Simulation summary

r2SCAN predicts that the V-Rh-Pt compound V4Rh3Pt (Pmma) has a number of electrons in occupied 3d states per V atom of 3.8, a normalized first moment of the occupied V 3d projected density of states about E_F of -2.00 eV, a number of electrons in occupied 4d states per Rh atom of 8.3, a normalized first moment of the occupied Rh 4d projected density of states about E_F of -3.17 eV, a number of electrons in occupied 5d states per Pt atom of 8.8 and a normalized first moment of the occupied Pt 5d projected density of states about E_F of -4.43 eV.

r2SCAN predicts that barium platinum gallium oxide (Ba2PtGaO6) (R-3m) has a number of electrons in occupied 4p states per Ga atom of 0.7, a normalized first moment of the occupied Ga 4p projected density of states about E_F of -4.42 eV, a number of electrons in occupied 2p states per O atom of 5.1 and a normalized first moment of the occupied O 2p projected density of states about E_F of -2.65 eV.

r2SCAN gives manganese germanide (Mn3Ge) (Pmmn) a number of electrons in occupied 3d states per Mn atom of 5.7, a normalized first moment of the occupied Mn 3d projected density of states about E_F of -2.92 eV, a number of electrons in occupied 4s states per Ge atom of 1.5, a normalized first moment of the occupied Ge 4s projected density of states about E_F of -9.76 eV, a number of electrons in occupied 4p states per Ge atom of 3.5 and a normalized first moment of the occupied Ge 4p projected density of states about E_F of -4.09 eV.

r2SCAN gives MoCrRuPt (Pmmm) a number of electrons in occupied 4d states per Mo atom of 5.2, a normalized first moment of the occupied Mo 4d projected density of states about E_F of -2.91 eV, a number of electrons in occupied 3d states per Cr atom of 5.0, a normalized first moment of the occupied Cr 3d projected density of states about E_F of -2.07 eV, a number of electrons in occupied 4d states per Ru atom of 7.3 and a normalized first moment of the occupied Ru 4d projected density of states about E_F of -2.77 eV.

r2SCAN predicts that lithium osmium chloride (Li3OsCl8) (C222) has a number of electrons in occupied 5d states per Os atom of 5.8, an occupied Os 5d band center relative to the valence band maximum of -4.04 eV, a number of electrons in occupied 3p states per Cl atom of 5.4 and an occupied Cl 3p band center relative to the valence band maximum of -2.12 eV.

r2SCAN+rVV10 predicts that C8H6CdClN3O3S (P21) has a number of electrons in occupied 2p states per N atom of 3.5, an occupied N 2p band center relative to the valence band maximum of -4.85 eV, a number of electrons in occupied 1s states per H atom of 0.7, an occupied H 1s band center relative to the valence band maximum of -5.88 eV, a number of electrons in occupied 3p states per S atom of 1.5 and an occupied S 3p band center relative to the valence band maximum of -6.33 eV.

r2SCAN+rVV10 predicts that NiH4I2O10·6H2O (P21/c) has a number of electrons in occupied 3d states per Ni atom of 8.2, an occupied Ni 3d band center relative to the valence band maximum of -1.00 eV, a number of electrons in occupied 1s states per H atom of 0.3, an occupied H 1s band center relative to the valence band maximum of -7.72 eV, a number of electrons in occupied 5p states per I atom of 1.5 and an occupied I 5p band center relative to the valence band maximum of -7.61 eV.

r2SCAN gives the Ta-Al compound TaAl7 (Fm-3m) a number of electrons in occupied 5d states per Ta atom of 4.4, a normalized first moment of the occupied Ta 5d projected density of states about E_F of -2.55 eV, a number of electrons in occupied 3p states per Al atom of 2.1 and a normalized first moment of the occupied Al 3p projected density of states about E_F of -4.42 eV.

r2SCAN+rVV10 predicts that C18H11BF5NO (P-1) has a number of electrons in occupied 2p states per O atom of 4.6, an occupied O 2p band center relative to the valence band maximum of -4.99 eV, a number of electrons in occupied 2p states per N atom of 3.6, an occupied N 2p band center relative to the valence band maximum of -6.14 eV, a number of electrons in occupied 2p states per F atom of 5.3 and an occupied F 2p band center relative to the valence band maximum of -5.71 eV.

r2SCAN gives the Ag-Zn-Al compound Ag2ZnAl (Imm2) a number of electrons in occupied 4d states per Ag atom of 9.8, a normalized first moment of the occupied Ag 4d projected density of states about E_F of -5.85 eV, a number of electrons in occupied 3d states per Zn atom of 10, a normalized first moment of the occupied Zn 3d projected density of states about E_F of -8.17 eV, a number of electrons in occupied 3p states per Al atom of 2.9 and a normalized first moment of the occupied Al 3p projected density of states about E_F of -4.05 eV.

r2SCAN+U+rVV10 gives KVBr3 (P63/mmc) a number of electrons in occupied 3p states per K atom of 6.0, an occupied K 3p band center relative to the valence band maximum of -13.90 eV, a number of electrons in occupied 3d states per V atom of 3.7, an occupied V 3d band center relative to the valence band maximum of -0.93 eV, a number of electrons in occupied 4p states per Br atom of 5.6 and an occupied Br 4p band center relative to the valence band maximum of -3.00 eV.

r2SCAN predicts that Ti8CuSb2 (C2/m) has a number of electrons in occupied 5p states per Sb atom of 3.8 and a normalized first moment of the occupied Sb 5p projected density of states about E_F of -4.14 eV.

r2SCAN predicts that the Ni-Pd-Ga compound NiPd8Ga2 (C2/m) has a number of electrons in occupied 3d states per Ni atom of 8.7, a normalized first moment of the occupied Ni 3d projected density of states about E_F of -1.68 eV, a number of electrons in occupied 4d states per Pd atom of 9.3, a normalized first moment of the occupied Pd 4d projected density of states about E_F of -2.76 eV, a number of electrons in occupied 4s states per Ga atom of 1.1 and a normalized first moment of the occupied Ga 4s projected density of states about E_F of -7.20 eV.

r2SCAN predicts that potassium lanthanum actinium oxide (K2LaAcO4) (P2/m) has a number of electrons in occupied 3p states per K atom of 5.9, an occupied K 3p band center relative to the valence band maximum of -12.69 eV, a number of electrons in occupied 5d states per La atom of 1.2, an occupied La 5d band center relative to the valence band maximum of -1.51 eV, a number of electrons in occupied 4f states per La atom of 0.2 and an occupied La 4f band center relative to the valence band maximum of -0.75 eV.

r2SCAN+rVV10 gives AgBi2Se3Cl (P21/m) a number of electrons in occupied 4d states per Ag atom of 9.9, an occupied Ag 4d band center relative to the valence band maximum of -3.49 eV, a number of electrons in occupied 6s states per Bi atom of 2.0, an occupied Bi 6s band center relative to the valence band maximum of -10.48 eV, a number of electrons in occupied 6p states per Bi atom of 2.3 and a number of electrons in occupied 4p states per Se atom of 4.6.

r2SCAN+U predicts that indium plutonium tin bromide (InPuSn2Br8) (P-1) has a number of electrons in occupied 5s states per In atom of 1.9, an occupied In 5s band center relative to the valence band maximum of -2.32 eV, a number of electrons in occupied 5p states per In atom of 0.8, a number of electrons in occupied 6d states per Pu atom of 1.8, a number of electrons in occupied 5f states per Pu atom of 5.3 and an occupied Pu 5f band center relative to the valence band maximum of -1.20 eV.

r2SCAN+rVV10 gives C8H12N6NiO6 (P21/c) a number of electrons in occupied 3d states per Ni atom of 8.3, an occupied Ni 3d band center relative to the valence band maximum of -1.22 eV, a number of electrons in occupied 2p states per C atom of 2.4, an occupied C 2p band center relative to the valence band maximum of -6.34 eV, a number of electrons in occupied 2p states per O atom of 4.8 and an occupied O 2p band center relative to the valence band maximum of -4.08 eV.

r2SCAN predicts that Sc6SeS3 (P21/m) has a number of electrons in occupied 3d states per Sc atom of 2.0, a normalized first moment of the occupied Sc 3d projected density of states about E_F of -2.27 eV, a number of electrons in occupied 4p states per Se atom of 4.6, a normalized first moment of the occupied Se 4p projected density of states about E_F of -5.20 eV, a number of electrons in occupied 3p states per S atom of 4.7 and a normalized first moment of the occupied S 3p projected density of states about E_F of -5.45 eV.

r2SCAN gives CaAlGeF (P4/nmm) a number of electrons in occupied 2p states per F atom of 5.8 and an occupied F 2p band center relative to the valence band maximum of -7.17 eV.

r2SCAN gives the La-Ni-Au compound La3Ni7Au2 (R-3m) a number of electrons in occupied 5d states per La atom of 2.5, a normalized first moment of the occupied La 5d projected density of states about E_F of -2.78 eV, a number of electrons in occupied 4f states per La atom of 0.3, a normalized first moment of the occupied La 4f projected density of states about E_F of -1.90 eV, a number of electrons in occupied 3d states per Ni atom of 8.9 and a normalized first moment of the occupied Ni 3d projected density of states about E_F of -1.67 eV.

r2SCAN+U predicts that Fe3P6O20 (C2221) has a number of electrons in occupied 3d states per Fe atom of 5.6, an occupied Fe 3d band center relative to the valence band maximum of -5.65 eV, a number of electrons in occupied 3p states per P atom of 1.1, an occupied P 3p band center relative to the valence band maximum of -5.50 eV, a number of electrons in occupied 2p states per O atom of 5.0 and an occupied O 2p band center relative to the valence band maximum of -3.03 eV.

r2SCAN gives manganese palladium arsenide (MnPdAs6) (C2/m) a number of electrons in occupied 4p states per As atom of 3.4 and a normalized first moment of the occupied As 4p projected density of states about E_F of -3.91 eV.

r2SCAN+U gives copper platinum oxide (CuPtO2) (Pmmm) a number of electrons in occupied 3d states per Cu atom of 9.4, a normalized first moment of the occupied Cu 3d projected density of states about E_F of -4.36 eV, a number of electrons in occupied 5d states per Pt atom of 8.2, a normalized first moment of the occupied Pt 5d projected density of states about E_F of -3.63 eV, a number of electrons in occupied 2p states per O atom of 5.0 and a normalized first moment of the occupied O 2p projected density of states about E_F of -6.01 eV.

r2SCAN gives yttrium iridium platinum silicide (Y2IrPt3Si4) (P-4m2) a number of electrons in occupied 3p states per Si atom of 2.9 and a normalized first moment of the occupied Si 3p projected density of states about E_F of -4.54 eV.